First-principles data

Within DFT-PBEsol, PdTiSi2 [Pmn2_1, orthorhombic] is found to have a lattice constant a of 3.907 Å, a lattice constant b of 5.731 Å, a lattice constant c of 5.040 Å, a density of 6.194 g/cm³ and a mean distance to the nearest neighbour of 2.529 Å.